DFT results

Os5Sc2B4 [No. 55] | DFT-r2SCAN (remark: with spin-orbit coupling) | formation energy with respect to competing phases 35 meV/atom
SiAs4Te7 [No. 164] | r2SCAN+D4 (remark: with spin-orbit coupling) | formation energy with respect to competing phases 83 meV/atom